We ran HSE06 ΔSCF on r2SCAN+rVV10 geometries on a surface O atom (bonded to 3 Zr, and to Si of the adsorbate; 1.0 Å below the adsorbate-free surface's top heavy atom) beside intact adsorbed trisilylamine on hydroxylated (-111) surface of monoclinic ZrO2 with 4.5 bridging OH groups per nm² (surface coverage 0.75 nm⁻²) (remark: its lab check passed, but had no case like this) and found that its core-level O 1s binding energy (from the vacuum level of the adsorbate-free surface, calibrated to one measured line) is 534.97 eV and its core-level O 1s binding-energy shift (relative to the substrate's own line) is 0.33 eV.